Computed values

Q: What does binary-encounter-Bethe (BEB) theory on Hartree-Fock orbitals with an ωB97M-V threshold give for gaseous SnBr4 (name: tin tetrabromide) (remark: not checked against measurements)?
A: The total electron ionization (EI) cross-section maximum is 18.5 Å² and the electron energy at the peak of the ionisation cross section is 62 eV.

Q: What does r²SCAN+rVV10 give for an antipolar o-HfO₂ (100) film (Pbca, freestanding, 6 cation layers thick) (indexing cell 10.0 Å × 5.2 Å × 5.0 Å, NH₃ uptake of 1 per 26 Å² per side) (remark: not checked against measurements)?
A: The distance between cation planes 1 and 2, counting inward from the surface (average of top and bottom faces) is 2.258 Å, the distance between cation planes 2 and 3, counting inward from the surface (average of top and bottom faces) is 2.691 Å and the distance between cation planes 3 and 4, counting inward from the surface (average of top and bottom faces) is 2.297 Å.

Task: estimate the rev-vdW-DF2 result for CHCHCHCHCH adsorbed on RhAl(110) exposing both Al and Rh atoms (remark: this method missed its lab check).
Answer: E_f (vs. CH₄(g), H₂(g)) 5.84 eV

Q: What does HSE06 on r²SCAN geometries give for an In atom (bonded to 5 O at 2.10 to 2.26 Å) in amorphous InGaZnO_x (In/Ga/Zn molar ratio 10/1/1) (defect-free, melt-quenched sample 3) (remark: such values missed their lab check, which had only other elements; a learned potential made the glass)?
A: The ¹¹⁵In quadrupolar coupling constant C_Q is -100 MHz.

Task: estimate the r²SCAN result for an O atom (bonded to 2 In, 1 Ga and 1 Zn; 3.74 Å from the defect) at interstitial H (charge +1; as a hydroxyl; nearest metals In at 2.5 Å, In at 2.7 Å, In at 2.7 Å, Ga at 2.7 Å and Ga at 2.8 Å) in am-InGaZnO₄ (remark: such values missed their lab check; a learned potential made the glass).
Answer: C_Q(¹⁷O) 1.79 MHz and quadrupolar asymmetry 0.43

Q: What does optB88-vdW on rev-vdW-DF2 geometries give for an ordered monolayer of the amine C18H39N (R-NH2 → RNH2*, R = octadecyl) on bare W(110) (3.54 molecules per nm², 1 per cell) (remark: this kind of calculation missed its lab check; such changes were mostly too negative; noisy by about 0.05 eV)?
A: The work function change upon coating is -2.59 eV.

Task: estimate the r²SCAN result for oxygen-vacancy–fluorine complex near the interface of an amorphous Al₂O₃ film on amorphous In₃GaZn₂O₈ (distance from interface 1 into the amorphous Al₂O₃: 5.2 Å) (remark: one site in one model; a nearby site is lower; a lower state of another sort isn't counted; a lower structure may be missing; not checked against measurements).
Answer: ΔE_pass relative to F₂ molecules, EF at mid-gap of a-In₃GaZn₂O₈ (negative = exothermic) -4.23 eV and passivation reaction energy with HF as source and 1/2 H₂ as by-product, EF at mid-gap of amorphous In₃GaZn₂O₈ (negative if exothermic) -1.41 eV

Q: What does RPBE give for Zn migration by the vacancy mechanism in hcp Co (P63/mmc) (path: the lowest for long-range travel within one plane, on Co's site, paired with a vacancy of Co) (remark: a rival form or path lies close; this method missed its lab check)?
A: The ΔVm (> 0 if the migration barrier rises under compression) is 1.7 Å^3, the dE_m/dε for in-plane biaxial strain, (001) plane (ε > 0 in tension) is -56 meV/%, the minimum strain derivative of the migration barrier over orientations, uniaxial stress along [100] (tensile strain positive) is -44 meV/% and the maximum strain derivative of the migration barrier over orientations, uniaxial stress along [100] (tensile strain positive) is 35 meV/%.

Task: estimate the r²SCAN ΔSCF on r²SCAN+rVV10 geometries result for a surface Ta atom (bonded to 4 N, and to N of the adsorbate; 0.6 Å below the adsorbate-free surface's top heavy atom) beside reacted trisilylamine (split into SiH2 (on N and Ta), 3 × H (on Ta) and H4NSi2 (on N and Ta)) on bare cubic TaN(100), distorted (coverage 0.65 per nm²) (remark: its lab check passed, but had no case like this; the thin slab distorts; the surface is metastable, as it has a lower form; the slab is probably too thin, so it may be 0.4 eV off; its calibration, in a metal, may not carry over; other products may be lower).
Answer: Fermi-referenced Ta 4f7/2 XPS binding energy calibrated to a single measured peak 23.62 eV

Task: estimate the transition-state theory on rev-vdW-DF2//r²SCAN+rVV10 result for the reaction O-AlMe(OiPr)* + H → O-Al(OiPr)* + CH4 (ligand's removal by a hydrogen atom; following O-H* + AlMe2(OiPr) → O-AlMe(OiPr)* + CH4; the grafted Al is bonded to one O and one OH of the surface) on α-cristobalite SiO₂(101) with single silanols (one OH per surface Si) at 4.9 per nm² (A = 1.63 nm² per surface cell) (remark: not checked against measurements).
Answer: log rate (base 10, s⁻¹ per free site) with the gas at 1 Torr as the initial state, at 100 °C -4.6, log rate (base 10, s⁻¹ per free site) with the gas at 1 Torr as the initial state, at 200 °C -2.7, log rate (base 10, s⁻¹ per free site) with the gas at 1 Torr as the initial state, at 300 °C -1.6 and log rate (base 10, s⁻¹ per free site) with the gas at 1 Torr as the initial state, at 400 °C -0.7

Q: What does B2GP-PLYP-D3(BJ)//ωB97X-D3(BJ) give for gaseous BiCl3 (name: bismuth trichloride) (remark: not checked against measurements)?
A: The vertical ionisation energy (VIE) is 10.78 eV, the IE_ad is 10.48 eV, the EA_v is 1.38 eV, the adiabatic EA is 2.32 eV and the VDE of the anion is 3.79 eV.

Q: What does RPBE//rev-vdW-DF2 give for Ti(C2H5)CpCl2 adsorbed on Al-terminated Al3Ti(110) (remark: the same calculation in rev-vdW-DF2 missed its lab check; a bond is so stretched that an adsorbate may be little more than its pieces)?
A: The formation energy w.r.t. Ti(s) + CH₄(g) + HCl(g) + H₂(g) is 5.44 eV.

Q: What does ωB97M-V//r²SCAN+rVV10 give for TiCl4 adsorbed on amorphous Al2O3 with 7.2 F per nm² (coverage 0.90 per nm², intact) (remark: not checked against measurements; partly dissociated, with a bond stretched by over 18%; one small patch, and a learned potential made the glass; the surface is metastable, as it has a lower form; a bond of the surface opens)?
A: The adsorption energy (negative if bound) is -1.68 eV.

Task: estimate the LAK + Landauer transport result for the copper-containing Σ = 7 (321)[1̄11] symmetrical tilt boundary in body-centred cubic Mo (substitutional solute on the Mo site, 2.69 atoms nm⁻²) (remark: the same calculation in r2SCAN missed its lab check on pure metals' clean boundaries; may not be converged).
Answer: RA_doped − RA_clean 0.211 fΩ m², Sharvin-corrected specific resistance 1.01 fΩ m², average reflection probability R 53.7 % and Landauer conductance per unit area 0.5302 ×10¹⁵ S/m²

Q: What does LAK on r²SCAN geometries give for a Ga atom (bonded to 4 O; 3.27 Å from the defect) at an O vacancy (charge +2; the missing O was bonded to 1 In, 1 Ga and 2 Zn; nearest metals In at 2.4 Å, Zn at 2.5 Å, Zn at 2.8 Å, Ga at 3.0 Å and Ga at 3.3 Å) in amorphous In-Ga-Zn oxide (In:Ga:Zn = 1:3:2) (remark: such values missed their lab check; a learned potential made the glass)?
A: The ⁷¹Ga QCC (C_Q) is 13.8 MHz.

Task: estimate the LDA result for polar orthorhombic (Pca21) ZrO2 with Ce on 6.25% of the cation sites ((001) film at -3% biaxial strain, one quasi-random Zr30Ce2O64 cell, single domain, axis 1 the long one and 3 along the polarization as counted from fluorite) (remark: not checked against measurements).
Answer: elastic constant C44 87 GPa, elastic constant C55 99 GPa and elastic constant C66 147 GPa